r2SCAN+rVV10//rev-vdW-DF2 predicts that the reaction dmbd* + O* → CH3C(CH)C(CH2)CH3* + OH* on Ru(0001) (dmbd: 2,3-dimethylbutadiene) (remark: the same calculation in rev-vdW-DF2 missed its lab check) has an activation barrier from the separately adsorbed reactants of 1.42 eV.
r2SCAN+rVV10//rev-vdW-DF2 gives the reaction CH3OH* + I* → CH3O* + HI* on Mo(321) (remark: the same calculation in rev-vdW-DF2 missed its lab check) an activation barrier from the separately adsorbed reactants of 1.04 eV.